Computed values

## LiCuGa2Te4 (I-42m)
PET-OMat-S (machine-learned potential) results
remark: without LO-TO splitting
top zone-centre optical mode: 352 cm-1